First-principles data

formula	system	functional	remark	threshold recoil energy (at which the Hf leaves as HfF2O) [eV]
hydroxylated monoclinic HfO2(001), with 7.6 bridging OH per nm², then modified (OH replaced by F: 5.7 per nm²)	recoil ejection of Hf from the surface, outward normal kick, Hf site with 4 Hf-O and 2 Hf-F bonds to the surface, 1.16 Å down from the uppermost atom, 1.06 nm² surface cell at 0 K	r2SCAN molecular dynamics	not checked against measurements; may be off, as the trajectory didn't conserve energy well; it passes close to another atom	20.9